Within RPBE, GeH4 adsorbed on bare W(110) (coverage 0.88 per nm², reacted: split into GeH (on W) and 3 × H (on W), 3 Ge-H bonds opened) is found to have a shortest bond from adsorbate Ge to surface W of 2.54 Å.